DFT results

| crystal | system | theory | result |
|---|---|---|---|
| the fourth transition state in the aqueous cleavage of the Si-O bond of Si(OH)F2-OSiH3 (a cluster model of SiO2) by acid hydrolysis with H3O⁺ | 4 further explicit waters, etchant at 1 mol/L, associative path; at this point: Si-O breaks | B3LYP-D4/C-PCM | Si-O distance (bond to the leaving group) 2.215 Å; magnitude of the imaginary frequency 144 cm-1 |
| intermediate in the aqueous cleavage of the Si-O bond of Si((CH2)3NH2)(OH)2-OSiH3 (a cluster model of a low-k film or a silane's monolayer) by water (helped by H3PO4) | 3 further explicit waters, etchant at 1 mol/L, associative path; at this point: adduct | B3LYP-D4/C-PCM | Si-O distance (bond to the leaving group) 1.773 Å |
| first transition state in the aqueous cleavage of the Si-O bond of Si(OH)3-OH by OH⁻ | no further explicit waters, etchant at 1 mol/L, associative path; at this point: Si-O forms | B3LYP-D4/C-PCM | Si-O distance (bond to the leaving group) 1.657 Å; magnitude of the imaginary frequency 196 cm-1; Si-O distance (forming bond) 2.404 Å; angle between the forming bond and the bond to the leaving group 77 degrees |
| second transition state in the aqueous cleavage of the Si-O bond of Si(CH3)(OH)2-OSi(OH)3 (a cluster model of a low-k organosilicate) by two HF | 3 further explicit waters, etchant at 1 mol/L, its parts already together, associative path; at this point: Si-O breaks and 2 H transfers | B3LYP-D4/C-PCM | Si-O distance (bond to the leaving group) 1.901 Å; magnitude of the imaginary frequency 521 cm-1 |
| IM2 in aqueous acid hydrolysis (H3O⁺) of the Si–O bond of the SiO2 model cluster SiF3–OSi(OH)3 | 1 further explicit water, etchant at 1 mol/L, associative path; at this point: adduct | B3LYP-D4/C-PCM | Si-O distance (bond to the leaving group) 2.040 Å |
| second TS in the aqueous Si-O bond-breaking reaction between H3PO4 and the Si(OH)3-OSi(OH)3 cluster model of SiO2 | 2 further explicit waters, etchant at 1 mol/L, associative path; at this point: H transfer | B3LYP-D4/C-PCM | Si-O distance (bond to the leaving group) 1.849 Å; magnitude of the imaginary frequency 526 cm-1 |
| intermediate in the aqueous cleavage of the Si-O bond of Si(OH)2-O in the ring Si(OH)2O(SiH2O) (a cluster model of strained SiO2) by H2PO4⁻ | 3 further explicit waters, etchant at 1 mol/L, associative path; at this point: adduct | B3LYP-D4/C-PCM | Si-O distance (bond to the leaving group) 1.870 Å |
| first intermediate in the aqueous cleavage of the Si-O bond of SiF-O at a corner of the cube Si8O12, whose other corners bear H (a cluster model of SiO2) by HF2⁻ | 3 further explicit waters, etchant at 1 mol/L, associative path; at this point: adduct | B3LYP-D4/C-PCM | Si-O distance (bond to the leaving group) 1.753 Å |